[DFT (LDA)] SrLi2Al3 in P6/mmm: mean atomic volume = 19 Å3/atom